Simulation summary

Crystal	Space group	System	Functional	Remark	Result
reaction HCOOH* → HCO* + OH* on Ru(0001) precovered with 1.3 dmpd per nm²	-	1.59 nm² cell, dmpd: 2,4-dimethylpentadienyl	harmonic transition-state theory on optB88-vdW//rev-vdW-DF2	the same calculation in rev-vdW-DF2 missed its lab check on clean surfaces' barriers; an adsorbed state may be short-lived	300 °C reverse rate constant per site at unit coverages, log10(k/s⁻¹) 5.4
the intermediate in the aqueous oxidation of the Ge-Ge bond of Ge(OH)2F-GeH3 (a cluster model of germanium) by HO2⁻	-	3 further explicit waters, etchant at 1 mol/L, multistep oxidation; at this point: adduct	ωB97M-V/SMD//B3LYP-D4	-	Wiberg bond order between the central Ge and the leaving Ge 0.89; IAO partial charge of the central Ge 1.36 e; partial charge on the leaving germanium from intrinsic atomic orbital analysis 0.23 e
tetragonal PbTiO3	P4mm	Ag on Ti's site	r2SCAN	this charge state isn't settled	nearest-neighbor Ag-O distance (charge state +1) 2.01 angstrom; magnitude of the Ag displacement from its lattice site for defect charge +1 0.20 angstrom; nearest-neighbor Ag-O distance (charge state -3) 2.16 angstrom; magnitude of the Ag displacement from its lattice site for defect charge -3 0.34 angstrom
amorphous ternary oxide containing indium and gallium in a mole ratio of 3 to 1	-	In atom (bonded to 6 O at 2.05 to 2.49 Å), quenched structure 7, no defects	r²SCAN with semicore states	such values missed their lab check, which had only other elements; a learned potential made the glass	nuclear quadrupole interaction constant C_Q(¹¹⁵In) -216 MHz
reaction TiCpCl3* → Ti(cyclo[CCHCHCHCH])Cl3* + H* on Al-terminated γ-TiAl(110) precovered with 5.8 C2H5 per nm²	-	cell cross-section 1.37 nm^2	harmonic transition-state theory on rev-vdW-DF2	this method missed its lab check on clean surfaces' barriers; the surface itself rearranges; may include a further rebuilding of the surface; may be too fast, as any rise to the separated fragments isn't counted	log₁₀ of the forward rate constant kf (s⁻¹) at 200 °C -15.8; log₁₀ of the forward rate constant kf (s⁻¹) at 300 °C -10.9; log₁₀ of the forward rate constant kf (s⁻¹) at 400 °C -7.5; log₁₀ of the reaction probability per gas-surface collision at 300 °C, without blocking by the layer -23.5
freestanding (110)-oriented monoclinic Hf₀.₅Zr₀.₅O₂ (P21/c) thin film with a thickness of 8 cation layers	-	alternating Hf and Zr planes, 3 HCl adsorbed per 38 Å² cell on each surface	r²SCAN+rVV10	not checked against measurements; sensitive to the arrangement of H	cation interlayer distance d_1,2, counted from the higher-vacuum-level face 1.611 angstrom; cation interlayer distance d_2,3, counted from the higher-vacuum-level face 2.043 angstrom; cation interlayer distance d_3,4, counted from the higher-vacuum-level face 1.561 angstrom; cation interlayer distance d_4,5, counted from the higher-vacuum-level face 2.076 angstrom; cation interlayer distance d_5,6, counted from the higher-vacuum-level face 1.560 angstrom; cation interlayer distance d_6,7, counted from the higher-vacuum-level face 2.042 angstrom
NH₂-terminated α-cristobalite SiO₂(101) at 4.9 NH₂ nm⁻²	-	etch step (*O)Si(OH)3 + H2O(g) → *OH + Si(OH)4(g) (H2O breaking the last Si-O back bond; once the site has reacted with 2 H2O), supercell cross-section 1.63 nm²	HSE06-D3(BJ)//r²SCAN+rVV10 with a ωB97M-V cluster correction	not checked against measurements; the surface is metastable, as it has a lower form	adsorption energy E_ads before reaction (negative = exothermic) -0.64 eV; ΣE(isolated products) − ΣE(isolated reactants) 0.69 eV; final-state energy relative to the separated reactants (products still adsorbed) -0.61 eV; E_des of the gaseous product 1.31 eV
orthorhombic titanium monosilicide	Pnma	vacancy-mediated migration of Cr, substituting for Ti, with an Ti vacancy partner, cell setting b < c < a	r2SCAN	this method missed its lab check	activation energy of diffusion at a fixed vacancy concentration 2.92 eV